Simulation summary

According to rev-vdW-DF2, the H*-assisted removal of one ligand from Rh(acac)2* as Hacac* to leave Rh(acac)* on Rh(111) (Hacac: acetylacetone (enol), acac: acetylacetonate) (remark: this method missed its lab check; only an estimate, as no saddle converged) has an energy barrier measured from the isolated adsorbed reactants of 1.64 eV.
At the DFT (PBEsol) level, the band of the Al-O stretch of OH bonded to two Al (mixed with the motion of the slab's own bonds; 3 modes per cell) at the reacting site after the step O-H* + HfCl4 → O-HfCl3* + HCl on surface-hydroxylated α-Al2O3(0001) with bridge-bonded OH at an areal density of 15.3 nm⁻² (cell area 1.4 nm²) (remark: the product may have lower forms) shows a mean length of the bonds involved in the stretch of 1.810 angstrom.
At the LAK ΔSCF on r²SCAN geometries level, a metal with a share of the trapped electrons at an O vacancy holding one H (charge -1; with two electrons trapped on metals) in Ga-Zn-O in the amorphous phase (Ga:Zn at. ratio 1:2) (remark: not checked against measurements; a learned potential made the glass; without the cell's charged background, about 0.2 eV higher per unit of positive charge; some sites include a lasting rearrangement of the glass; most sites are probably less stable than at charge +1) shows a mean shift in Ga 2p core-electron binding energy (ΔCEBE) across 4 sites where the atom is gallium, measured from that element's average in the defect-free film of -0.53 eV, a minimum Ga 2p core-level binding-energy shift over 4 Ga sites (relative to the Ga mean in the defect-free film) of -0.73 eV and a highest gallium 2p binding-energy shift among the 4 sites occupied by gallium, with that element's mean in the defect-free film taken as zero of -0.20 eV.
At the rev-vdW-DF2 level, the CCHCHC(C)O adsorbate on Ir(211) shows a smallest bond length between C of the adsorbate and Ir of the surface of 2.02 angstrom, a smallest bond length between O of the adsorbate and Ir of the surface of 2.08 angstrom, a longest intra-adsorbate C-C bond length of 1.47 angstrom, a longest carbon-hydrogen bond length in the adsorbate of 1.10 angstrom and a C–O bond distance in the adsorbate of 1.32 angstrom.
According to ωB97X-D3(BJ), gaseous ZrF4(OMe2)⁻ (doublet, anion of: (dimethyl ether)tetrafluorozirconium) (remark: the ion is at best metastable) has a ZPE of 2.414 eV.
At the rev-vdW-DF2 on r²SCAN+rVV10 geometries level, one CO2 molecule in non-crystalline SiO2 (lowest-energy site in one cell, centered 2.98 Å from the nearest atom of the pristine glass, shortest O–O contact 2.85 Å) (remark: not checked against measurements; a learned potential made the glass) shows an incorporation energy relative to the isolated gas species (negative if bound) of -0.30 eV.
According to hybrid DFT (HSE06), a Li interstitial defect in β-Si3N4 in P63/m (in the q = +1 charge state) (remark: rough, as an atom is too loosely held to be harmonic) has a harmonic lithium–nitrogen stretch constant for the 6 closest nitrogen atoms of -0.9 eV/Å².
At the r²SCAN+rVV10 level, the reaction O-H* + TaCl5 → O-TaCl4* + HCl (first ligand exchange) on hydroxylated m-HfO2(001) with 7.6 bridging OH groups per nm² (1.06 nm² surface cell) shows a d(H–Cl) at the TS (bond formed) of 1.48 angstrom, a d(Ta–O) at the TS (bond formed) of 2.00 angstrom, a d(O–H) at the TS (bond cleaved) of 1.27 angstrom, a d(Ta–Cl) at the TS (bond cleaved) of 2.92 angstrom and a lower bound on the magnitude of the imaginary frequency at the transition state of 572 cm⁻¹.
At the rev-vdW-DF2 level, the decomposition of surface-bound CH to surface-bound carbon and hydrogen atoms on hafnium/nitrogen-terminated HfN(100) (remark: not checked against measurements; the program warned about an electronic state) shows a reaction energy with each species adsorbed separately of 0.18 eV.
At the ωB97M-V/SMD//B3LYP-D4 with 12 explicit outer waters level, the aqueous speciation reaction [Hf(OH)4(H2O)2] + CH2O2 = [Hf(CHO2)(OH)3(H2O)2] + H2O (ligand, in any protonation state: formate) (remark: not checked against measurements, and ωB97M-V/SMD's mean absolute error on binding constants is 1.8 log units) shows a log K value for the reaction at 25 °C of 5.3 and a ΔG° of reaction at 25 °C of -30.2 kJ/mol.
According to DFT (r2SCAN), substitutional As on the Ga site in GaN (spin state with total moment 1 μB for defect charge +1 and 0 μB for defect charge 0) (remark: one charge is never the lowest (negative U)) has a mass-weighted atomic displacement between the relaxed +1 and 0 charge states of 3.58 amu^½ Å and a maximum ionic displacement between the +1 and 0 charge states of 0.64 angstrom.
According to r²SCAN on r²SCAN+rVV10 geometries, a C atom (bonded to 3 F and C; one of 2 alike) of intact adsorbed hexafluoroacetylacetone (enol) on bare Si(100) p(2×2) surface with tilted dimers (at a coverage of 0.85/nm²) (remark: less sure, as electrons probably drifted into a level that the hole pulls down) has an atoms-in-molecules (AIM) charge on C with the core vacancy present and its charge counted of 0.86 e and an increase in the adsorbate's Bader electron population with the core hole (an overestimate of the charge transfer) of 0.18.
According to rev-vdW-DF2, the transition state for diffusion of N into the Al-terminated θ-CuAl2(001) surface (1.4 N atoms per nm², between the lowest-energy site up to 2.15 Å below the surface and the lowest-energy site 2.15–5 Å below it) has a N z-coordinate relative to the top atoms of the clean slab (positive towards vacuum) of -2.37 angstrom, a nearest N–Al separation of 1.89 angstrom and a Bader effective charge of N of -2.35 e.
According to transition-state theory on optB88-vdW//r²SCAN+rVV10, Mo(CO)6 adsorbed on a full inhibitor layer of CF3COOH (bound by CF3COOH → C2OF3* + O* + ½ H2; 3.4 per nm²) on clean (110) facet of W (A = 1.48 nm², P = 10 Pa) (remark: not checked against measurements; with estimated vibrations) has a lg θeq for molecular adsorption at 250 °C, with no reactions considered of -14.3.
At the DFT (PBEsol) level, Ca2Rh5B4 in Fmmm (r2SCAN-optimized geometry with lattice parameters a < b < c) shows a G/A (ballistic) across (001) of 0.423 ×10¹⁵ S/m², a G/A (ballistic) across (100) of 0.418 ×10¹⁵ S/m², a G/A (ballistic) across (010) of 0.380 ×10¹⁵ S/m², a G/A (ballistic) across (110) of 0.416 ×10¹⁵ S/m², a G/A (ballistic) across (101) of 0.418 ×10¹⁵ S/m² and a G/A (ballistic) across (011) of 0.421 ×10¹⁵ S/m².
According to rev-vdW-DF2, the reaction Al(acac)I2* → AlI2* + acac* on Al/Sc-terminated Al3Sc(111) (acac: acetylacetonate) has an Al-C bond length in the transition state (breaking bond) of 2.96 angstrom, a magnitude of the imaginary vibrational wavenumber at the saddle point, slab kept rigid of 134 cm⁻¹, a net adsorbate charge at the transition state from Bader analysis of -2.33 e and a ZPVE correction to the forward barrier height of -0.03 eV.
At the B2GP-PLYP-D3(BJ)//ωB97X-D3(BJ) level, the electron-induced ion-pair dissociation of gaseous Ni(CO)3(PF3) into CO⁺ and Ni(CO)2(PF3)⁻ (remark: not checked against measurements) shows a thermochemical threshold Eth(0 K) of 14.48 eV.
According to HSE06-D3(BJ)//r²SCAN+rVV10, H2 adsorbed on amorphous MoO3 with 4.1 OH per nm² (a model of molybdenum's native oxide), carrying the product of Mo(CO)6 → Mo(CO)5* + CO (1.46 nm² cell) (remark: not checked against measurements; one patch of a glass that a learned potential made; the precursor's own reaction is doubtful) has a molecular adsorption energy (negative if bound) of -0.18 eV.
According to HSE06 on r²SCAN geometries, an In atom (bonded to 5 O at 2.09 to 2.54 Å) in amorphous mixed oxide of indium, gallium and zinc in the atomic proportions 5:1:6 (melt-quench model no. 1, without defects) (remark: such values missed their lab check, which had only other elements; a learned potential made the glass) has a nuclear quadrupole interaction constant C_Q(¹¹⁵In) of 295 MHz.
At the ωB97M-V//ωB97X-D3(BJ) level, gaseous RuBr2(CO)2 (name: dibromodicarbonylruthenium) shows an energy of the optimised anion relative to the vertically formed anion of -1.11 eV.
According to RPBE//rev-vdW-DF2, the (110) face of CoSi in P213 (outer planes as cut: Co/Co/CoSi/Si at depths of 0.0/0.2/0.9/1.5 Å) (remark: not checked against measurements) has a vacuum work function of 4.28 eV. In the lab, CoSi (P213) shows a work function of 4.87 eV (polycrystal).
According to scalar-relativistic r²SCAN, a pair of neutral Lu and Pt atoms in vacuum (lowest electronic state found, head-on collision, vs. center-of-mass energy) (remark: not checked against measurements; lacks spin-orbit coupling, which matters here) has an internuclear separation at closest approach for E = 1 eV of 1.758 angstrom, an internuclear separation at closest approach for E = 3 eV of 1.710 angstrom, an internuclear separation at closest approach for E = 10 eV of 1.599 angstrom, an internuclear separation at closest approach for E = 30 eV of 1.431 angstrom and an internuclear separation at closest approach for E = 100 eV of 1.202 angstrom.
At the LAK on r²SCAN geometries level, a Ga atom (bonded to 4 O; 3.83 Å from the defect) at an O vacancy holding one H (charge -1; as H on metal; the missing O was bonded to 4 In; nearest metals In at 1.9 Å, In at 2.4 Å, In at 2.7 Å, In at 2.9 Å and In at 3.5 Å) in amorphous mixed oxide of indium, gallium and zinc in the atomic proportions 2:1:1 (remark: such values missed their lab check; a learned potential made the glass; it may ionize in a larger cell; metals trap two of the electrons, and in HSE06 such forms are almost never as stable as charge +1) shows a C_Q (e²qQ/h) of ⁷¹Ga of 20.1 MHz.
According to DD-r²SCAN, substitutional Ag on the Si site in 4H-SiC in P63mc (hexagonal Si site, spin moment 2 μB in charge state +1 and 3 μB in charge state 0) has a charge-state transition level (+/0) referenced to the VBM of 0.41 eV and a donor ionization energy (+/0) of 3.09 eV.